At the ωB97M-V//ωB97X-D3(BJ) level, the gas-phase dissociation La(NH2)(OiPr)2⁺ → La(OiPr)2 + NH2⁺ (remark: not checked against measurements) shows a dissociation energy at 0 K of 7.61 eV.
According to ωB97M-V//ωB97X-D3(BJ), the gas-phase dissociation PH2(hmds)⁺ → PH(hmds)⁺ + H (hmds: bis(trimethylsilyl)amido) (remark: not checked against measurements) has a dissociation energy at 0 K of 1.99 eV.
At the ωB97M-V//ωB97X-D3(BJ) level, the gas-phase dissociation NiH(dmamp)⁺ → NiH + dmamp⁺ (rearranged) (dmamp: 1-dimethylamino-2-methyl-2-propoxo) (remark: not checked against measurements) shows a dissociation energy at 0 K of 0.32 eV.
According to ωB97M-V//ωB97X-D3(BJ), the gas-phase dissociation Sc(NH2)(OEt)2⁺ → Sc(NH2)(OEt) + OEt⁺ (rearranged) (remark: not checked against measurements) has a dissociation energy at 0 K of 3.03 eV.
At the ωB97M-V//ωB97X-D3(BJ) level, the gas-phase dissociation Ta(NtBu)(NMe2)2⁺ → Ta(NtBu)(NMe2) + NMe2⁺ (rearranged) (remark: not checked against measurements) shows a dissociation energy at 0 K of 3.74 eV.
According to ωB97M-V//ωB97X-D3(BJ), the gas-phase dissociation Mg(SiMe3)Cl⁺ → Mg(SiMe3)⁺ + Cl (remark: not checked against measurements) has a dissociation energy at 0 K of 2.59 eV.
At the ωB97M-V//ωB97X-D3(BJ) level, the gas-phase dissociation HfCl3(hmds)⁻ → HfCl2(hmds)⁻ + Cl (hmds: bis(trimethylsilyl)amido) (remark: not checked against measurements) shows a dissociation energy at 0 K of 5.13 eV.
According to ωB97M-V//ωB97X-D3(BJ), the gas-phase dissociation CrO2(NMe2)2⁺ → CrO(NMe2)2⁺ + O (remark: not checked against measurements; the double hybrid and the other functionals disagree; spin-contaminated) has a dissociation energy at 0 K of 4.16 eV.
At the ωB97M-V//ωB97X-D3(BJ) level, the gas-phase dissociation Sb(NEtMe)2(OH)⁺ → Sb(NEtMe)2⁺ + OH (remark: not checked against measurements) shows a dissociation energy at 0 K of 2.44 eV.
According to ωB97M-V//ωB97X-D3(BJ), the gas-phase dissociation Sc(SMe)3⁻ → Sc(SMe)2⁻ (rearranged) + SMe (remark: not checked against measurements; spin-contaminated) has a dissociation energy at 0 K of 3.97 eV.
At the ωB97M-V//ωB97X-D3(BJ) level, the gas-phase dissociation AsH(NEt2)2⁻ → As(NEt2)2⁻ + H (remark: not checked against measurements; the ion is at best metastable) shows a dissociation energy at 0 K of 1.36 eV.
At the ωB97M-V//ωB97X-D3(BJ) level, the gas-phase dissociation Nb(O)H(OiPr)2⁺ (rearranged) → NbH(OiPr)2⁺ + O (remark: not checked against measurements) shows a dissociation energy at 0 K of 6.86 eV.
At the ωB97M-V//ωB97X-D3(BJ) level, the gas-phase dissociation AlMe(SMe)⁺ → AlMe + SMe⁺ (rearranged) (remark: not checked against measurements) shows a dissociation energy at 0 K of 3.67 eV.
At the ωB97M-V//ωB97X-D3(BJ) level, the gas-phase dissociation NiH(iPr-amd)⁺ → Ni(iPr-amd)⁺ + H (iPr-amd: N,N'-diisopropylacetamidinato) (remark: not checked against measurements; a ground state's spin is unsure) shows a dissociation energy at 0 K of 1.66 eV.
According to ωB97M-V//ωB97X-D3(BJ), the gas-phase dissociation Sc(NH2)(OEt)2⁺ → Sc(OEt)2⁺ + NH2 (remark: not checked against measurements) has a dissociation energy at 0 K of 1.63 eV.
According to ωB97M-V//ωB97X-D3(BJ), the gas-phase dissociation YH(OiPr)2⁻ → YH(OiPr)⁻ + OiPr (remark: not checked against measurements) has a dissociation energy at 0 K of 4.71 eV.